DFT results

[MACE-MPA-0 (machine-learned potential)] Ca3Ni4Si4N3 in I4/mmm: K_0 = 91 GPa
[PET-OMat-S (machine-learned potential)] HfIn2 in Cmmm: K_0 = 81 GPa
[r2SCAN] zinc blende barium monosulfide: K_0 = 29 GPa [experiment: BaS (Fm-3m): bulk modulus = 55.6 GPa]
[r2SCAN] Ga2SiTe in I-42d: K_0 = 57 GPa
[PET-OMAD-S (machine-learned potential)] Y2PtTe in R3m: K_0 = 70 GPa
[MACE-MPA-0 (machine-learned potential)] Co4NiIn5 in P4/mmm: K_0 = 124 GPa
[PET-OMat-S (machine-learned potential)] Pd2PtCu2 in Pm: K_0 = 170 GPa
[PET-OMAD-S (machine-learned potential)] Be2Cu4SiGeSe8 in Imm2: K_0 = 68 GPa
[SevenNet-l3i5+D3(BJ) (machine-learned potential)] CsRb3Pd2Se4 in Cm: K_0 = 29 GPa
[PBEsol] Pt4NiCu5 in C2/m: K_0 = 219 GPa
[r2SCAN] YLuH2O2S2 in Pm: K_0 = 78 GPa
[PET-OMat-S (machine-learned potential)] Ca5Mg4Y in P4/mmm: K_0 = 25 GPa
[PBEsol] NbMoSi in P-62m: K_0 = 233 GPa
[HSE06] RbK2Br3 in P1: K_0 = 13 GPa
[PBEsol] BaSr2Cu3As3 in R32: K_0 = 63 GPa
[PET-OMAD-S (machine-learned potential)] InGa5Al2N2P6 in Cm: K_0 = 88 GPa
[PBEsol] Pt7ZnCu in P312: K_0 = 257 GPa
[r2SCAN] Ti4N in Pm-3m: K_0 = 167 GPa
[r2SCAN] Lu3Sc3Al2N in Fmm2: K_0 = 78 GPa
[rVV10] Hf2PSe2 in R-3m: K_0 = 51 GPa
[MACE-MPA-0 (machine-learned potential)] Sr4Ni4Sb3AsN2 in P1: K_0 = 47 GPa
[PET-MAD-S 1.6+D3(BJ) (machine-learned potential)] Cd3Zn2S2Te3 in R3m: K_0 = 49 GPa
[r2SCAN] Sc2GeO5 in I4_1/amd: K_0 = 164 GPa
[PET-MAD-S 1.6 (machine-learned potential)] Rb2BaCd2SeS3 in Cm: K_0 = 18 GPa